Computed values

| formula | symmetry | system | functional | remark | substitution energy [eV] |
|---|---|---|---|---|---|
| Ba₂ZnO₃ | #15 | substitutional C on the O site (site 1 of 4), 1/12 substitution | GAM | doubtful: it includes the strain energy of another functional's geometry | 7.05 |
| RuCoCuAl | F-43m | Ni substituting for Ru, 1 in 8 | AM05 | doubtful: it includes the strain energy of another functional's geometry | -0.83 |
| W₅MoN₆ | #156 | substitutional Nb on the W site (site 5 of 5), 1/20 substitution | HSE | - | -1.29 |
| Hg₅ZnSeTe₅ | #1 | substitutional Sb on the Te site (site 4 of 5), 1/15 substitution | PET-OMat-S (machine-learned potential) | - | 0.88 |
| Sc2WRh9 | P4/mmm | Nb substituting for W, 1 in 4 | r2SCAN+SOC | - | -1.10 |
| Ca₂Mg₃Ga | #166 | substitutional In on the Ga site, 1/4 substitution | OFR2 | doubtful: it includes the strain energy of another functional's geometry | -0.25 |
| Ca2MgRh4As3 | P-4m2 | P substituting for As (4-fold site), 1 in 12 | HSE | - | -0.84 |
| Ta₄Pt₅Ge₅ | #1 | substitutional Bi on the Ge site (9-fold site), 1/10 substitution | r²SCAN | - | 2.07 |
| Sn₃Ge₁₃ | #8 | substitutional Ga on the Sn site (site 1 of 3), 1/6 substitution | HSE | doubtful: it includes the strain energy of another functional's geometry | -0.09 |
| Ti2TaB6 | P6/mmm | C substituting for B, 1 in 18 | GGA-PBEsol | doubtful | 1.99 |
| Mg₂CdS₂Se | #36 | substitutional Au on the Mg site, 1/12 substitution | HSE | - | 4.27 |
| Ga₃Al₄PAs₆ | #8 | substitutional Cd on the Ga site (next to 2 As and 2 P), 1/6 substitution | r²SCAN | - | 1.36 |
| Sc₆Al₂CN | #139 | substitutional Ge on the Al site, 1/6 substitution | DFT-LDA | doubtful: it includes the strain energy of another functional's geometry | -0.87 |
| Ta₂Co | #140 | substitutional Ge on the Ta site, 1/16 substitution | SOGGA | doubtful: it includes the strain energy of another functional's geometry | 0.27 |
| HfTi₂Ni₂Si₃ | #6 | substitutional Mn on the Ni site (5-fold site), 1/8 substitution | GGA-PBEsol | - | 0.00 |
| TaSn₂ | #140 | substitutional Al on the Sn site, 1/16 substitution | GGA-PBEsol | - | 0.43 |
| D03 Fe₃Si | - | substitutional Al on the Fe site (next to 8 Fe), 1/24 substitution | r²SCAN | - | 0.66 |
| Hf2ZrNb2S10 | P3m1 | Ta substituting for Nb (site 1 of 2), 1 in 6 | rVV10 | - | -0.02 |
| Mg₂ZnWO₆ | #146 | substitutional Ga on the Mg site (site 2 of 2), 1/8 substitution | HSE | doubtful: it includes the strain energy of another functional's geometry | 3.57 |
| Sc5Si2Sb | Fmmm | Lu substituting for Sc (4-fold site), 1 in 20 | r2SCAN+SOC | doubtful: it includes the strain energy of another functional's geometry | 0.26 |
| InN | F-43m | Br substituting for N, 1 in 16 | r²SCAN | doubtful | 1.29 |
| Hg₄S₃Se | #156 | substitutional Te on the Se site (site 2 of 2), 1/6 substitution | r²SCAN | - | 0.30 |
| InTe | I4/mcm | Er substituting for In (4-fold site), 1 in 16 | GGA-PBEsol | - | -2.13 |
| TiN | - | substitutional Pd on the Ti site, 1/27 substitution | PET-OMat-S (machine-learned potential) | - | 5.89 |